Computed values

Q: What does G0W0@ωB97X-D3(BJ)//ωB97X-D3(BJ) give for gaseous TaF5(NH3) (name: amminepentafluorotantalum) (remark: not checked against measurements)?
A: The binding energy of occupied level 13 (counted from the highest, with levels of like energy grouped) is 36.6 eV.

Q: What does LDA on PBEsol geometries give for randomly distributed substitutional Si on Co sites in Co2Si (Pnma, orthorhombic) (starting from ferromagnetic order, with defects on 5% of cobalt positions, or 3.1 out of 100 sites in the crystal) (remark: any ferromagnetism of this host is weak, and may not be real)?
A: The mean size of an atom's magnetic moment is 0.07 μB and the largest size of an atom's magnetic moment is 0.23 μB.

Q: What does HSE06 give for interstitial hydrogen near the 4H-SiC(11-20)/SiO2 interface (z = 4.3 Å into a-SiO2 (z = 0 at interface 1), nearest bonded atoms 1 O at q = +1 and 1 Si at q = -1) (remark: one site in one model)?
A: The net spin moment (charge state -1) is 0.00 μB, the length of the H atom's shortest bond, to Si (charge state -1) is 1.469 Å and the intrinsic atomic orbital (IAO) charge of the H atom (charge state -1) is -0.22 e.

Task: estimate the PBEsol on r2SCAN+rVV10 geometries result for perovskite CaTiO3 with 6 Pb for Ca in 8 formula units (one quasi-random cell, stress-free, space group Pmm2, pseudocubic axes a ≤ b ≤ c) (remark: not checked against measurements; functionals give different forms of the perovskite cell).
Answer: mean Born effective charge of Pb along a 3.49 e, mean Born effective charge of Pb along b 3.72 e, mean Born effective charge of Pb along c 3.37 e, mean Born effective charge of Ca along a 2.80 e, mean Born effective charge of Ca along b 2.51 e and mean Born effective charge of Ca along c 2.79 e

Task: estimate the LAK on r2SCAN geometries result for an In atom (bonded to 6 O; 3.18 Å from the defect) at an O vacancy holding two H (charge 0; as two H on metals; the missing O was bonded to 4 In; nearest metals In at 1.9 Å, In at 2.1 Å, In at 2.4 Å, In at 2.6 Å and In at 3.4 Å) in non-crystalline In-Zn oxide of metal composition In:Zn = 2:1 (remark: such values missed their lab check, which had only other elements; a learned potential made the glass).
Answer: quadrupole coupling C_Q of ¹¹⁵In -140 MHz

Task: estimate the HSE06 on r2SCAN geometries result for N on C's site at the 90° Shockley partial in C (Fd-3m) (Burgers vector 1/6⟨112⟩, line along ⟨110⟩, glide plane (111), core structure: glide set, with the double-period reconstruction, one defect per 10.1 Å of line) (remark: the same calculation in r2SCAN missed its lab check in Si).
Answer: binding energy to the dislocation (positive if they attract, Fermi level at mid-gap, charge 0 at the core and +1 in the bulk) 1.44 eV, binding energy to the dislocation (positive if they attract, charge +1) 0.43 eV, binding energy to the dislocation (positive if they attract, charge 0) 2.23 eV and binding energy to the dislocation (positive if they attract, charge -1) 3.19 eV

Task: estimate the ωB97M-V//r2SCAN+rVV10 result for the reaction SiCl3* → SiCl2* + Cl* (further dissociation; following Si2Cl6 → SiCl3* + SiCl3*; the grafted Si is bonded to one N of the surface; SiCl3 = trichlorosilyl) on bare β-Si3N4(0001) (1.50 nm² cell) (remark: not checked against measurements; the starting surface has a lower form).
Answer: activation barrier 0.65 eV

Task: estimate the rev-vdW-DF2 result for an ordered monolayer of the phosphonic acid C10H6F17O3P (R-PO(OH)2 → RPO3* + H2, R = 1H,1H,2H,2H-perfluorodecyl) on clean Rh(111) (coverage 2.3 molecules nm⁻², 1 per surface cell) (remark: not checked against measurements).
Answer: reaction energy per molecule (from the uncoated surface and the gas, negative if favourable) -1.38 eV, reaction energy per area (from the uncoated surface and the gas, negative if favourable) -3.2 eV/nm² and work function of the uncoated surface 5.46 eV

Q: What does RPBE//rev-vdW-DF2 give for the reaction CH2NH2* → CH2NH* + H* on Al-terminated Ni2Al3(10-11) (remark: not checked against measurements)?
A: The reaction energy (each species adsorbed separately) is -0.28 eV.

Q: What does r2SCAN give for Mg-doped monoclinic Hf0.5Zr0.5O2 (P21/c) with Mg on 6.25% of cation sites and charge-compensating vacancies on 3.12% of O sites (coherent with the (111) plane of the polar phase at -2% biaxial strain, in its own most stable orientation, one SQS supercell (Hf15Zr15Mg2O62)) (remark: not checked against measurements; the monoclinic phase is strongly distorted)?
A: The calculated band gap (counting any defect levels) is 4.38 eV.

Q: What does r2SCAN give for the point defect Cd_{Ta} in Aurivillius-phase Ta2Bi2SrO9 (Cmc21, orthorhombic)?
A: The Bader charge of the Cd atom (defect charge +1) is 1.35 e, the Bader charge of the Cd atom (defect charge 0) is 1.39 e and the Bader charge of the Cd atom (defect charge -3) is 1.35 e.

Q: What does HSE06 give for aluminum on the gallium site with added fluorine near the interface of a-HfO2 on a-InGaZnO4 (at a depth of 1.0 Å in amorphous InGaZnO4 from interface 1) (remark: one site in one model; the passivant doesn't stay bonded at the defect)?
A: The net spin moment (charge state +1) is 0.00 μB.